{"compound": "monoclinic HfO₂", "system": "zirconium dopant on a hafnium site paired with a titanium dopant on a hafnium site, charge -2, spin 1, about C1 symmetry, nucleus: O with 3 Hf at 2.09 to 2.21 Å and 1 Ti at 2.26 Å, 2.26 Å from the atom with the most spin", "method": "r2SCAN on HSE06 geometries", "remark": "in a test radical the isotropic part was over 25% off the all-electron value", "a_iso(¹⁷O) [MHz]": -0.47, "¹⁷O dipolar hyperfine coupling T (A∥ = a_iso + 2T) [MHz]": -1.31}